DFT results

Q: What does DFT (PBEsol) give for a neutral Ga interstitial in InGa5Sb6 (space group R3) (24-atom cell, from the pure elements) (remark: doubtful)?
A: The defect formation energy is 1.15 eV.

Task: estimate the DFT (PBEsol) result for a neutral O vacancy in Sc3InO2 (space group Pmmn) (24-atom cell, from the pure elements).
Answer: defect formation energy 6.13 eV

Task: estimate the HSE06 hybrid DFT result for Xe_i^{×} in LaBi2O4I (space group P4/mmm) (32 atoms per supercell, pure elements as reference) (remark: doubtful: it includes the strain energy of another functional's geometry).
Answer: defect formation energy 6.00 eV

Q: What does DFT-LDA give for a neutral vanadium antisite on the Mo site (site 2 of 3) in Mo3VSe3Te5 (space group P3m1) (36 atoms per supercell, pure elements as reference) (remark: doubtful: it includes the strain energy of another functional's geometry)?
A: The defect formation energy is -0.23 eV.

Q: What does MS1 give for a neutral Nb-on-Fe antisite in Nb2FePtSn2 (space group I-42d) (24-atom cell, from the pure elements) (remark: doubtful: it includes the strain energy of another functional's geometry)?
A: The defect formation energy is 3.39 eV.

Q: What does r2SCAN meta-GGA give for Vac_W^{×} (next to 4 Pd, 6 Pt and 2 W) in W2Pt3Pd (space group Pmm2) (36 atoms per supercell, pure elements as reference)?
A: The defect formation energy is 1.96 eV.

Task: estimate the DFT-LDA result for Vac_Ge^{×} (4-fold site) in Ru3Ge7 (space group Im-3m) (supercell of 40 atoms, under germanium-rich conditions) (remark: doubtful: it includes the strain energy of another functional's geometry).
Answer: defect formation energy 2.59 eV

Q: What does HSE06 hybrid DFT give for Si_i^{×} in Ti10Si7 (space group P-31m) (supercell of 34 atoms, under silicon-rich conditions) (remark: doubtful: it includes the strain energy of another functional's geometry)?
A: The defect formation energy is -0.46 eV.

Q: What does r2SCAN meta-GGA give for H_i^{×} in Mn6Ga5 (space group P63/mmc) (supercell of 44 atoms, under gallium-rich conditions)?
A: The defect formation energy is 0.39 eV.

Task: estimate the rVV10 result for a neutral Br vacancy (site 2 of 2) in PtBr2I2 (space group P-1) (30-atom cell, from the pure elements).
Answer: defect formation energy 1.33 eV

Q: What does HSE06 hybrid DFT give for a neutral Mg-on-Zn antisite (site 1 of 2) in MgCd4Zn2Te7 (space group Imm2) (28-atom cell, from the pure elements)?
A: The defect formation energy is -0.87 eV.

Q: What does DFT (PBEsol) give for Ag_In^{×} in MnAgIn2Se4 (space group I-42m) (32 atoms per supercell, pure elements as reference)?
A: The defect formation energy is -0.16 eV.

Q: What does DFT (PBEsol) give for Vac_Mg^{×} (site 1 of 3) in CsMg3CdAs3 (space group Pmm2) (32 atoms per supercell, pure elements as reference)?
A: The defect formation energy is 2.90 eV.

Task: estimate the optB88-vdW result for Vac_Ti^{×} (site 2 of 2) in Ti3Nb3Ir2 (space group Pmm2) (32 atoms per supercell, pure elements as reference) (remark: doubtful: it includes the strain energy of another functional's geometry).
Answer: defect formation energy 2.83 eV

Task: estimate the OFR2 result for a neutral B interstitial in ZrCrB (space group P4/nmm) (24-atom cell, from the pure elements).
Answer: defect formation energy 1.11 eV

Q: What does r2SCAN meta-GGA give for Pd_Mg^{×} in Mg2Pd3As2 (space group C2/m) (28 atoms per supercell, pure elements as reference)?
A: The defect formation energy is 0.91 eV.

Task: estimate the r2SCAN meta-GGA result for Vac_Co^{×} in MgLa2CoC (space group P4/mmm) (30 atoms per supercell, pure elements as reference).
Answer: defect formation energy 3.00 eV

Task: estimate the r2SCAN+SOC result for Ga_Ir^{×} in BaIrGa6 (space group P4/mmm) (32 atoms per supercell, pure elements as reference) (remark: doubtful: it includes the strain energy of another functional's geometry).
Answer: defect formation energy 0.92 eV

Task: estimate the r2SCAN meta-GGA result for Au_i^{×} in AcAuAsH (space group P3m1) (32 atoms per supercell, pure elements as reference).
Answer: defect formation energy 2.34 eV

Q: What does DFT (PBEsol) give for Vac_Al^{×} (next to 2 As and 2 P) in Ga2Al2PAs3 (space group Cm) (32 atoms per supercell, pure elements as reference)?
A: The defect formation energy is 4.17 eV.

Task: estimate the MACE-MPA-0 (machine-learned potential) result for Vac_Co^{×} in Ti2Co (space group I4/mcm) (supercell of 24 atoms, under cobalt-rich conditions).
Answer: defect formation energy 2.10 eV

Q: What does r2SCAN+SOC give for Vac_O^{×} (site 2 of 2) in Zr2O (space group P-31m) (supercell of 27 atoms, under zirconium-rich conditions)?
A: The defect formation energy is -0.18 eV.

Task: estimate the HSE06 hybrid DFT result for a neutral B vacancy in Ca2Rh6B (space group Fm-3m) (36-atom cell, from the pure elements) (remark: doubtful: it includes the strain energy of another functional's geometry).
Answer: defect formation energy 2.91 eV

Task: estimate the DFT (PBEsol) result for He_i^{×} in K2Pd3Se4 (space group Fddd) (36 atoms per supercell, pure elements as reference).
Answer: defect formation energy 0.44 eV